DFT results

Calculations on N on S's site in Ag2MgSnS4 in I-4 with r²SCAN with HSE06 band edges yield a number of unpaired electrons per defect of charge 0 of 1 and a number of unpaired electrons per defect of charge -1 of 0.00. With r²SCAN+rVV10 with HSE06 band edges, we obtain for a native Zn interstitial (Zn<sub>i</sub>) in HgZn<sub>3</sub>Se<sub>4</sub> in Pmn2<sub>1</sub>, no. 31 a number of unpaired electrons per defect of charge +2 of 0.00, a number of unpaired electrons per defect of charge +1 of 1 and a number of unpaired electrons per defect of charge 0 of 0.00. With r²SCAN with HSE06 band edges, we obtain for O vacancy in TiGeO4 in Cmmm (site 4h at 0.2 0 0.5) (remark: further charges may be stable) a number of unpaired electrons per defect of charge +2 of 0.00, a number of unpaired electrons per defect of charge +1 of 1 and a number of unpaired electrons per defect of charge 0 of 0.00. Calculations on a Zn antisite on the W site (ZnW) in Zn<sub>3</sub>WN<sub>4</sub> in Pmn2<sub>1</sub>, no. 31 with r²SCAN with HSE06 band edges yield a number of unpaired electrons per defect of charge +2 of 0.00, a number of unpaired electrons per defect of charge +1 of 1, a number of unpaired electrons per defect of charge 0 of 0.00, a number of unpaired electrons per defect of charge -2 of 2, a number of unpaired electrons per defect of charge -3 of 1 and a number of unpaired electrons per defect of charge -4 of 0.00. Calculations on Hg on Cd's site in HgCdO2 in C2/m with r²SCAN with HSE06 band edges (remark: The perfect crystal gains by a distortion that a defect or a carrier set off in another calculation, so it is probably unstable at 0 K, and these numbers are for the undistorted form) yield a number of unpaired electrons per defect of charge +1 of 1 and a number of unpaired electrons per defect of charge 0 of 0.00. Calculations on an O monovacancy (VO) in scandium tantalate in Pnc2, no. 30 (site 4c at 0.19 0.21 0.29) with r²SCAN with HSE06 band edges (remark: further charges may be stable) yield a number of unpaired electrons per defect of charge +2 of 0.00, a number of unpaired electrons per defect of charge +1 of 1 and a number of unpaired electrons per defect of charge 0 of 0.00. Calculations on Sb on Ge's site in K4GeSe4 in P-43n (site 6c at 0.25 0.5 0) with r²SCAN+rVV10 with HSE06 band edges yield a number of unpaired electrons per defect of charge +1 of 0.00, a number of unpaired electrons per defect of charge 0 of 1 and a number of unpaired electrons per defect of charge -1 of 0.00. Calculations on a Bi antisite on the In site (BiIn) in BiInS<sub>3</sub> in Pnma, no. 62 with r²SCAN+rVV10 with HSE06 band edges (remark: further charges may be stable) yield a number of unpaired electrons per defect of charge +2 of 0.00, a number of unpaired electrons per defect of charge +1 of 1 and a number of unpaired electrons per defect of charge 0 of 0.00. With r²SCAN with HSE06 band edges, we obtain for La on Ba's site in BaBe2Si2O7 in Pmn21 (remark: further charges may be stable) a number of unpaired electrons per defect of charge +1 of 0.00 and a number of unpaired electrons per defect of charge 0 of 1. With r²SCAN+rVV10 with HSE06 band edges, we obtain for Al on Be's site in Be(H2PO2)2 in P41212 a number of unpaired electrons per defect of charge +1 of 0.00, a number of unpaired electrons per defect of charge 0 of 1 and a number of unpaired electrons per defect of charge -1 of 0.00. Calculations on a Ge monovacancy (VGe) in ilmenite-type zinc metagermanate with r²SCAN with HSE06 band edges yield a number of unpaired electrons per defect of charge -3 of 1 and a number of unpaired electrons per defect of charge -4 of 0.00. Calculations on La on Sr's site in SrCa2P2 in P-3m1 with r²SCAN+rVV10 with HSE06 band edges yield a number of unpaired electrons per defect of charge +1 of 0.00 and a number of unpaired electrons per defect of charge 0 of 1. With r²SCAN with HSE06 band edges, we obtain for N on the O site (NO) in BaAlNbO<sub>5</sub> in C2/c, no. 15 (site 4e at 0 0.06 0.25) a number of unpaired electrons per defect of charge +3 of 2, a number of unpaired electrons per defect of charge +2 of 1, a number of unpaired electrons per defect of charge +1 of 0.00 and a number of unpaired electrons per defect of charge -1 of 0.00. With r²SCAN with HSE06 band edges, we obtain for a native Se interstitial (Se<sub>i</sub>) in Zn<sub>5</sub>SeS<sub>4</sub> in I-4m2, no. 119 a number of unpaired electrons per defect of charge +2 of 0.00, a number of unpaired electrons per defect of charge +1 of 1 and a number of unpaired electrons per defect of charge 0 of 0.00. Calculations on N on the O site (NO) in Na<sub>4</sub>MgTeO<sub>6</sub> in C2, no. 5 (site 4c at 0.2 0.65 0.71) with r²SCAN with HSE06 band edges yield a number of unpaired electrons per defect of charge +1 of 2, a number of unpaired electrons per defect of charge 0 of 1 and a number of unpaired electrons per defect of charge -1 of 0.00. With r²SCAN+rVV10 with HSE06 band edges, we obtain for Ag on In's site in Ag2InAlTe4 in I-4 (remark: further charges may be stable) a number of unpaired electrons per defect of charge -1 of 1 and a number of unpaired electrons per defect of charge -2 of 0.00. Calculations on N on P's site in SrCaP2 in P-62m (site 4h at 1/3 2/3 0.31) with r²SCAN+rVV10 with HSE06 band edges (remark: further charges may be stable) yield a number of unpaired electrons per defect of charge +1 of 1 and a number of unpaired electrons per defect of charge 0 of 0.00. With r²SCAN with HSE06 band edges, we obtain for W on the Ta site (WTa) in Aurivillius-phase SBT in Cmc2<sub>1</sub>, no. 36 (remark: further charges may be stable) a number of unpaired electrons per defect of charge +1 of 0.00 and a number of unpaired electrons per defect of charge 0 of 1. Calculations on a Cl monovacancy (VCl) in actinium trichloride in P6<sub>3</sub>/m, no. 176 with r²SCAN+rVV10 with HSE06 band edges yield a number of unpaired electrons per defect of charge +1 of 0.00, a number of unpaired electrons per defect of charge 0 of 1 and a number of unpaired electrons per defect of charge -1 of 0.00. Calculations on Mn on the Cd site (MnCd) in Hg<sub>3</sub>CdS<sub>4</sub> in I-42m, no. 121 with r²SCAN+rVV10 with HSE06 band edges yield a number of unpaired electrons per defect of charge +1 of 4 and a number of unpaired electrons per defect of charge 0 of 5. With r²SCAN with HSE06 band edges, we obtain for Nb on the Hf site (NbHf) in Sr<sub>3</sub>CaHf<sub>4</sub>O<sub>12</sub> in Pm, no. 6 (site 2c at 0.49 0.25 0.97) (remark: further charges may be stable) a number of unpaired electrons per defect of charge +1 of 0.00, a number of unpaired electrons per defect of charge 0 of 1, a number of unpaired electrons per defect of charge -1 of 2 and a number of unpaired electrons per defect of charge -2 of 3. Calculations on La on Li's site in ferroelectric LiTaO3 in R3c with r²SCAN with HSE06 band edges (remark: further charges may be stable) yield a number of unpaired electrons per defect of charge +2 of 0.00 and a number of unpaired electrons per defect of charge +1 of 1. Calculations on La on the Sr site (LaSr) in Sr<sub>3</sub>GeO<sub>5</sub> in P4/ncc, no. 130 (site 4c at 0.25 0.25 -0.01) with r²SCAN with HSE06 band edges yield a number of unpaired electrons per defect of charge +1 of 0.00, a number of unpaired electrons per defect of charge 0 of 1 and a number of unpaired electrons per defect of charge -1 of 0.00. Calculations on a Cd monovacancy (VCd) in CdIn<sub>4</sub>P<sub>4</sub>Se in R3m, no. 160 with r²SCAN+rVV10 with HSE06 band edges (remark: further charges may be stable) yield a number of unpaired electrons per defect of charge -1 of 1 and a number of unpaired electrons per defect of charge -2 of 0.00. Calculations on P on Se's site in PdSe in P42/mbc (site 8g at 0.4 0.9 0.25) with r²SCAN with HSE06 band edges (remark: further charges may be stable) yield a number of unpaired electrons per defect of charge 0 of 1 and a number of unpaired electrons per defect of charge -1 of 0.00. With r²SCAN+rVV10 with HSE06 band edges, we obtain for N on the Sn site (NSn) in Ga<sub>4</sub>SnSb<sub>2</sub>Se in I-42m, no. 121 a number of unpaired electrons per defect of charge +1 of 0.00 and a number of unpaired electrons per defect of charge 0 of 1. With r²SCAN with HSE06 band edges, we obtain for a Ti monovacancy (VTi) in Mg<sub>4</sub>TiN<sub>4</sub> in P-1, no. 2 a number of unpaired electrons per defect of charge +4 of 0.00, a number of unpaired electrons per defect of charge +2 of 0.00 and a number of unpaired electrons per defect of charge +1 of 1. With r²SCAN with HSE06 band edges, we obtain for vanadium on the Ti site in baddeleyite-type titania in P2<sub>1</sub>/c, no. 14 a number of unpaired electrons per defect of charge +1 of 0.00, a number of unpaired electrons per defect of charge 0 of 1 and a number of unpaired electrons per defect of charge -1 of 2. Calculations on W on Nb's site in NbOF3 in Cmcm with r²SCAN+rVV10 with HSE06 band edges (remark: further charges may be stable; Its formation energy is below zero at every Fermi level, so either the crystal takes up this defect in bulk, or a competing phase that would limit it isn't listed) yield a number of unpaired electrons per defect of charge +1 of 0.00 and a number of unpaired electrons per defect of charge 0 of 1. Calculations on Cu on Be's site in BeTe in F-43m with r²SCAN with HSE06 band edges yield a number of unpaired electrons per defect of charge 0 of 1 and a number of unpaired electrons per defect of charge -1 of 0.00. With r²SCAN+rVV10 with HSE06 band edges, we obtain for Si on the P site (SiP) in Ba<sub>2</sub>GeP<sub>2</sub> in P2<sub>1</sub>/c, no. 14 (site 4e at 0.24 0.1 0.67) a number of unpaired electrons per defect of charge +1 of 0.00, a number of unpaired electrons per defect of charge 0 of 1 and a number of unpaired electrons per defect of charge -1 of 0.00. Calculations on N on the O site (NO) in gallium iodate in P6<sub>3</sub>, no. 173 (site 6c at 0.13 0.55 0.79) with r²SCAN with HSE06 band edges (remark: further charges may be stable) yield a number of unpaired electrons per defect of charge +3 of 0.00, a number of unpaired electrons per defect of charge +2 of 1, a number of unpaired electrons per defect of charge 0 of 1 and a number of unpaired electrons per defect of charge -1 of 0.00.